Crystal, Space group, System, Theory, Remark, Result, measured
InAlSTe, Pm, -1% biaxial strain parallel to (001), r²SCAN0, -, calculated smallest direct gap 2.803 eV, -
SmBi2O4Cl, P4/mmm, -, HSE06, -, density of states within about 0.2 eV of the Fermi level 0.294 states/eV per atom; spin polarisation near the Fermi level 100 %; largest spin moment on one atom 4.978 μB, -
Zn3AsBrCl2, Pm, -, PBEsol, -, mean electron effective mass 0.21 electron masses, -
ZnS (zinc sulfide), P3m1, +2.4% biaxial strain parallel to (0001), PBEsol, -, calculated smallest direct gap 1.901 eV, "unstrained ZnS (β, F-43m): band gap = 3.6 eV (0 K)"
CaSnC4N4S4, C2, -, r²SCAN, -, volume 18.1 Å³ per atom, -
NbTaS3Te, P3m1, -, rVV10, -, volume 21.9 Å³ per atom, -
LiIn2SbTe2, I-4m2, -, r²SCAN, -, volume 33.9 Å³ per atom, -
intermetallic Al2InGa, P4/mmm, -, rVV10, doubtful, density of states within about 0.2 eV of the Fermi level 0.448 states/eV per atom; mean Fermi velocity 10.87 10⁵ m/s, -